Calculated properties

Q: What does r2SCAN+SOC give for Zr2MoCu [P4/mmm]?
A: The density of states within about 0.2 eV of the Fermi level is 0.862 states/eV per atom and the mean Fermi velocity is 3.747 10⁵ m/s.

Q: What does hybrid DFT (HSE06) give for Li2SnF6 [P-31m] (lattice parameters set to Li2PbF6 values)?
A: The calculated band gap is 7.72 eV.

Task: estimate the DFT-PBEsol result for SrCa2LaNi [P4/mmm] (remark: without LO-TO splitting).
Answer: top optical phonon 196 cm⁻¹

Q: What does vdW-DF2 give for Pd8Te [I4/mmm]?
A: The density of states within about 0.2 eV of the Fermi level is 1.029 states/eV per atom.